DFT results

Formula	Space group	Method	Remark	Result
Cl6CrMnTl	#149	r2SCAN+U+rVV10	-	mean spins with what they induce (Mn) 5 μB; mean spins with what they induce (Cr) 3 μB
B2Fe	#194	r2SCAN meta-GGA	-	mean spins with what they induce (Fe) 0.77 μB
BaF6MgV	#163	r2SCAN+U	-	mean spins with what they induce (V) 3 μB
FeK3O3	#12	r2SCAN meta-GGA	-	mean spins with what they induce (Fe) 4.87 μB
MoO6Sr2Ta	#14	r2SCAN meta-GGA	-	mean spins with what they induce (Mo) 2.87 μB
CdF7MoTl	#63	r2SCAN+U	-	mean spins with what they induce (Mo) 2 μB
AsFeO4	#31	r2SCAN+U	-	mean spins with what they induce (Fe) 5 μB
GaCrNbO6	P42nm	r2SCAN+U	-	mean spins with what they induce (Cr) 2 μB
Bi2O5Ru	#14	r2SCAN meta-GGA	-	mean spins with what they induce (Ru) 1.84 μB
MnO6Pd2	#58	r2SCAN meta-GGA	-	mean spins with what they induce (Mn) 3 μB
Al5Fe	#140	r2SCAN meta-GGA	With all its spins parallel, the crystal lies 8.3 meV per spin above this order in r2SCAN, which is far less than in the model. So its spins don't follow the model, and none of these values can be relied on	mean spins with what they induce (Fe) 1.06 μB
AgNi6S8	R-3	r2SCAN meta-GGA	-	mean spins with what they induce (Ni) 0.40 μB
Sr2Bi2Ti2OF2	I4/mmm	r2SCAN meta-GGA	With all its spins parallel, the crystal lies 34 meV per spin above this order in r2SCAN, which is far more than in the model. So its spins don't follow the model, and none of these values can be relied on	mean spins with what they induce (Ti) 0.69 μB
Cu2Fe2La3Si4	#71	r2SCAN meta-GGA	-	mean spins with what they induce (Fe) 2.5 μB
CrGeNO	#26	r2SCAN meta-GGA	-	mean spins with what they induce (Cr) 4.5 μB
SrCaMnTiO6	P4mm	r2SCAN meta-GGA	-	mean spins with what they induce (Mn) 2.94 μB